First-principles data

When interstitial O near the interface of orthorhombic Hf0.5Zr0.5O2(100) on amorphous SiO2 (0.4 Å into the orthorhombic Hf0.5Zr0.5O2 from interface 2, bonded to 1 Hf + 1 Si + 1 Zr at charge +2, bonded to 1 Hf + 1 Si + 1 Zr at charge -2, Fermi level at the VBM of orthorhombic Hf0.5Zr0.5O2, against O2 molecules) is calculated with r²SCAN (remark: one site in one model; its rebonding leaves an atom further out short of a bond; the defect moves or rebonds away from this site; its depth differs with its charge; not checked against measurements), the defect formation energy E<sub>f</sub> for q = +2 is -0.68 eV.

When a surface N atom (bonded to H and Si, and to O of the adsorbate; 1.2 Å below the adsorbate-free surface's top heavy atom) beside adsorbed atomic O on (0001) surface of β-Si<sub>3</sub>N<sub>4</sub> with 6.0 F/nm² and 6.0 NH/nm² (surface coverage 0.67 nm⁻²) is calculated with PBEsol ΔSCF on r2SCAN+rVV10 geometries (remark: its lab check passed, but had no case like this; a bond of the surface opens), the E<sub>B</sub>(N 1s) (adsorbate-free surface E<sub>vac</sub> = 0, calibrated to one experimental line) is 405.01 eV and the N 1s chemical shift referenced to the substrate's own N 1s line is 2.21 eV.

When a surface Co atom (bonded to 7 Si, and to Ti of the adsorbate; 0.5 Å below the adsorbate-free surface's top heavy atom) beside intact adsorbed TiBr4 on bare CoSi2(111), ending in a Si-Co-Si trilayer (coverage 0.91 per nm²) is calculated with RPBE ΔSCF on r2SCAN+rVV10 geometries (remark: its lab check passed, but had no case like this; partly dissociated, with a bond stretched by over 18%; its calibration, in a metal, may not carry over; at best metastable, as a reacted form is lower), the Co 2p3/2 BE (vs. E<sub>F</sub>, one-point calibration to experiment) is 778.87 eV.

When atomic H on the Si/Ti-terminated Ti5Si3(0001) surface (the most weakly bound atom of an adsorbed layer of 10.4 H atoms/nm² (5 per cell), with the others left on the surface, most stable site) is calculated with rev-vdW-DF2, the perpendicular height of hydrogen measured from the outermost atoms of the clean surface is 0.96 angstrom, the H–Si nearest-neighbour distance is 1.65 angstrom, the shortest distance from the H atom to another H atom is 1.90 angstrom, the H–Ti nearest-neighbour distance is 2.08 angstrom, the distance from H to its nearest H neighbor in the adlayer is 1.90 angstrom and the partial charge on H from Bader analysis is -0.60 e.

When K replacing Al in w-AlN (spin state with total moment 0 μB for defect charge 0 and 1 μB for defect charge -1) is calculated with HSE06 (remark: the spin is unsure; may be a broken-symmetry spin state; the carrier changes its orbital on the way; from an extrapolated curve; such barriers missed their lab check, and real ones can be far lower), the classical thermal barrier for hole capture from the 1D configuration-coordinate model, starting charge state -1 is 0.24 eV.

When La in solid solution in Ta (space group Im-3m, No. 229) is calculated with PBEsol on r2SCAN geometries (remark: the same calculation in r2SCAN missed its lab check on differences between solutes), the equilibrium activation enthalpy of vacancy-assisted diffusion, with its most stable site as the zero of energy is 3.40 eV.

When an O atom (bonded to 2 In, 1 Ga and 1 Zn at 1.89 to 2.27 Å) in amorphous phase of In-Ga-Zn-O with 1:2:1 cation stoichiometry (quenched structure 6, no defects) is calculated with r²SCAN (remark: such values missed their lab check; a learned potential made the glass), the C_Q (e²qQ/h) of ¹⁷O is 1.48 MHz and the asymmetry parameter η of the electric field gradient tensor is 0.71.

When a Cl atom (bonded to Al of the surface) of the adsorbed product of the step WCl5 → WCl4* + Cl* on bare Al(111) (coverage 0.91 per nm²) is calculated with RPBE ΔSCF on r2SCAN+rVV10 geometries (remark: not checked against measurements; the product may have lower forms), the Cl 2p3/2 BE shift (after adding the work function of the surface without adsorbates, reference: Cl attached to H in HCl vapor) is -5.37 eV.

When an interstitial Zr atom in A-La<sub>2</sub>O<sub>3</sub> (in the energetically most favorable arrangement on its migration route) is calculated with HSE06 (remark: a rival form or path lies close; not checked against measurements), the trace of the relaxation volume tensor for q = +2, E<sub>F</sub> at the VBM is 13.4 Å^3 and the relaxation volume at charge +2, Fermi level at the bottom of the conduction band is 15.0 Å^3.

When Rh replacing Mg in rock-salt MgO (spin state with total moment 1 μB for defect charge +2 and 0 μB for defect charge +1) is calculated with r²SCAN (remark: such values missed their lab check), the effective harmonic phonon energy of the q = +2 potential energy curve in the +2/+1 configuration coordinate diagram is 71 meV, the lattice relaxation energy in charge state +1, starting from the relaxed structure of charge state +2 is 0.97 eV, the S (q = +1, from the q = +2 geometry) is 12, the effective harmonic phonon energy of the q = +1 potential energy curve in the +2/+1 configuration coordinate diagram is 73 meV and the free-to-bound emission linewidth at 0 K (electron capture in charge state +2) is 0.67 eV.

When a C atom (bonded to 3 H and C) of intact adsorbed HexSH on bare (111)-oriented copper surface (surface coverage 0.67 nm⁻²) is calculated with r2SCAN on r2SCAN+rVV10 geometries, the ground-state Bader charge of C is 0.02 e, the Bader charge on C in the core-hole state, including the charge of the hole is -1.11 e and the adsorbate Bader electron gain in the core-hole state (overstates charge transfer) is 0.27.

When the reaction MoO2Br2* + Si* → MoO2Br* + SiBr* on Si-terminated tetragonal MoSi2(112) precovered with 16.9 Si per nm² (1.24 nm² cell) is calculated with rev-vdW-DF2 (remark: the layer has a lower arrangement that the search missed; the surface itself rearranges), the stretched Mo-Br bond length in the TS geometry (bond breaking) is 3.19 angstrom, the Br-Si separation at the saddle point for the nascent bond is 2.42 angstrom, the magnitude of the imaginary vibrational wavenumber at the saddle point, slab kept rigid is 43 1/cm, the Bader charge on the adsorbate in the transition state (net) is -1.79 e and the ZPVE correction to the forward barrier height is 0.00 eV.

When a defect pair of Ge replacing Si and Zr replacing Si in alpha-quartz SiO<sub>2</sub> (space group P3<sub>2</sub>21, No. 154) (charge -1, spin 1/2, about C1 symmetry, nucleus: Zr with 5 O at 1.92 to 2.57 Å, part of the defect, 3.15 Å from the atom with the most spin) is calculated with r2SCAN on HSE06 geometries (remark: a lower, rearranged state exists; the isotropic part is numerically unsure by about 3 MHz; the isotropic part lacks core polarization; in a test radical the isotropic part was over 25% off the all-electron value), the isotropic component of the ⁹¹Zr hyperfine tensor is -3.19 MHz.

When a Ga atom (with a share of the trapped electrons; neighbours O at 1.83, 1.94 and 1.98 Å; nearest metal In at 2.70 Å; 3.02 Å from the defect) at an O vacancy holding one H (charge -1; as H on metal; the missing O was bonded to 2 In, 1 Ga and 1 Zn; nearest metals In at 2.0 Å, In at 2.2 Å, Zn at 2.5 Å, Ga at 3.0 Å and Zn at 3.1 Å) in amorphous In-Ga-Zn oxide (In:Ga:Zn = 2:1:3) is calculated with LAK ΔSCF on r2SCAN geometries (remark: not checked against measurements; a learned potential made the glass; metals trap two of the electrons, and in HSE06 such forms are almost never as stable as charge +1; without the cell's charged background, about 0.2 eV higher per unit of positive charge), the core-electron binding energy shift ΔCEBE of Ga 2p from the Ga mean in the defect-free film is -0.43 eV.

We ran PBEsol on Nb4 cluster on Pt(111) (lowest-lying isomer found, unreacted with the support) (remark: the same calculation in r2SCAN+rVV10 missed its lab check; the program warned about an electronic state) and found that its binding energy per atom relative to free atoms (positive = bound) is 7.32 eV.

We ran r2SCAN with HSE06 band edges on interstitial B in MgZn3Se4 (space group P-43m) (an ordered alloy) (remark: a lower state may be missing; an unsure finite-size correction) and found that its zero-phonon line energy E<sub>ZPL</sub> for capture of an electron by the defect with charge +3 is 1.44 eV, its Franck-Condon shift d<sub>FC</sub> for capture of an electron by a center of charge +3 is 0.50 eV and its free-to-bound emission linewidth at room temperature (electron capture in charge state +3) is 0.38 eV.